DFT results

Na2RuOsO6 (#14) | r²SCAN | volume 10.7 Å³/atom
Ca2Pt7ZnP3 (#119) | r²SCAN | volume 16.7 Å³/atom